First-principles data

[r2SCAN on r2SCAN+rVV10 geometries] isolated slab with 8 metal-atom layers built from bulk ferroelectric Pca21 HfO2 in the (111) orientation, c as the polar axis, uptake of 4 H2O per surface in a 45 Å² cell (remark: not checked against measurements; some molecules are loosely bound and turn easily; sensitive to the arrangement of H): E_vac at the face with positive polarisation charge referenced to E_vac at the face with negative polarisation charge = -3.19 eV
[PBEsol on r2SCAN+rVV10 geometries] isolated slab with 5 metal-atom layers built from bulk ferroelectric Pca21 ZrO2 in the (111) orientation, c as the polar axis, uptake of 1 HCl per surface in a 46 Å² cell (remark: not checked against measurements; it may have no barrier to the lower form; sensitive to the arrangement of H; only metastable): E_vac at the face with positive polarisation charge referenced to E_vac at the face with negative polarisation charge = -2.31 eV
[r2SCAN on r2SCAN+rVV10 geometries] isolated slab with 8 metal-atom layers built from bulk ferroelectric Pca21 Hf0.5Zr0.5O2 in the (011) orientation, P_s along c, interleaved Hf and Zr atomic layers, H⁺(ads) on the negative surface and OH⁻(ads) on the positive, 2 each per 37 Å² cell (remark: not checked against measurements; sensitive to the arrangement of H): E_vac at the face with positive polarisation charge referenced to E_vac at the face with negative polarisation charge = 0.85 eV